Calculated properties

At the rVV10 level, a neutral Se-on-V antisite in MoVSe4 (space group Pmma) (24-atom cell) (remark: doubtful) shows a net spin moment of the cell of 1.047 μB.
According to HLE17, Mn substituting for Al (site 1 of 2) in SrAl4O7 (space group C2/c) (1 in 8) has a net spin moment of the cell of 3.997 μB and a largest spin moment on one atom of 3.813 μB.